Calculated properties

[PET-OMat-S (machine-learned potential)] ZnZrRuRh [F-43m]: longitudinal speed of sound in a polycrystal = 5.061 km/s, transverse speed of sound in a polycrystal = 2.481 km/s, elastic Debye temperature = 331.8 K
[PET-MAD-S 1.6 (machine-learned potential)] HgRh2O4 [Fd-3m]: longitudinal speed of sound in a polycrystal = 4.873 km/s, transverse speed of sound in a polycrystal = 1.948 km/s, elastic Debye temperature = 283.2 K
[DFT-PBEsol] PdPt5Ag2 [Immm]: longitudinal speed of sound in a polycrystal = 4.312 km/s, transverse speed of sound in a polycrystal = 2.033 km/s, elastic Debye temperature = 274.8 K
[DFT-PBEsol] Sc3OsRuAu [I4/mmm]: longitudinal speed of sound in a polycrystal = 4.846 km/s, transverse speed of sound in a polycrystal = 2.571 km/s, elastic Debye temperature = 333.9 K
[DFT-PBEsol] CuCdHgAs2O8 [P1]: longitudinal speed of sound in a polycrystal = 3.740 km/s, transverse speed of sound in a polycrystal = 1.823 km/s, elastic Debye temperature = 253.8 K
[DFT-PBEsol] Rh3MgIn2 [P-3m1]: longitudinal speed of sound in a polycrystal = 5.199 km/s, transverse speed of sound in a polycrystal = 2.816 km/s, elastic Debye temperature = 373.8 K
[DFT-PBEsol] ordered YTlTe1.5S0.5 [Cm]: longitudinal speed of sound in a polycrystal = 3.118 km/s, transverse speed of sound in a polycrystal = 1.803 km/s, elastic Debye temperature = 189.9 K
[MACE-MPA-0 (machine-learned potential)] Ni3PtN [Pm-3m]: longitudinal speed of sound in a polycrystal = 5.224 km/s, transverse speed of sound in a polycrystal = 2.538 km/s, elastic Debye temperature = 382.9 K
[DFT-PBEsol] Nb2NiSi2 [Immm]: longitudinal speed of sound in a polycrystal = 7.428 km/s, transverse speed of sound in a polycrystal = 4.331 km/s, elastic Debye temperature = 593.9 K
[DFT-PBEsol] Ba2La2Te3S [Cm]: longitudinal speed of sound in a polycrystal = 3.742 km/s, transverse speed of sound in a polycrystal = 2.080 km/s, elastic Debye temperature = 212.9 K
[DFT-r2SCAN] Sr2IrBiO6 [P-1] (remark: not the ground state; doubtful): longitudinal speed of sound in a polycrystal = 4.824 km/s, transverse speed of sound in a polycrystal = 2.155 km/s, elastic Debye temperature = 298.1 K
[DFT-PBEsol] Ta3W6Nb2Mo [Immm]: longitudinal speed of sound in a polycrystal = 4.978 km/s, transverse speed of sound in a polycrystal = 2.521 km/s, elastic Debye temperature = 331.9 K